Calculated properties

Mn occupying a Si site at the coincidence-site-lattice Σ5 (310)[001] symmetric tilt boundary in fluorite CoSi2, one solute atom per 0.89 nm²
functional: RPBE
remark: not checked against measurements
segregation energy from a substitutional site in bulk CoSi2 (negative if bound) (most stable site): -0.59 eV

Si-terminated CoSi2(111)/Si-terminated 3C-SiC(111) coincidence interface with S on the Co site, substituting on the most compressed Co site, one solute atom per 1.10 nm², matched at 9:13 surface cells, rotated by 13.9°, SiC strained by 1.5% and 1.5%
functional: r²SCAN
remark: not checked against measurements; an idealized interface, with no sites tried inside the SiC
segregation energy from a substitutional site in bulk CoSi2 (negative if bound): 0.78 eV

Cl substituting for Co at the coincidence interface of Si-terminated CoSi2(111) with bcc Ta(110), one solute atom per 1.22 nm², matched at 5:8 surface cells, rotated by 24.7°, Ta strained by 0.5% and -1.5%
functional: RPBE
remark: not checked against measurements; an idealized interface, with no sites tried inside the Ta; the solute relaxes over 1 Å off that site
segregation energy from a substitutional site in bulk CoSi2 (negative if bound) (most stable site): -0.71 eV

Ta substituting for Si at the coincidence interface of Si-terminated CoSi2(111) with two sheets of graphene, substituting for Si 4.6 Å from the interface plane, one solute atom per 1.10 nm², matched at 3:7 surface cells, rotated by 10.9°, graphene strained by 0.1% and 0.1%
functional: r²SCAN+rVV10
remark: not checked against measurements; an idealized interface, with no sites tried inside the graphene
segregation energy from a substitutional site in bulk CoSi2 (negative if bound): -0.27 eV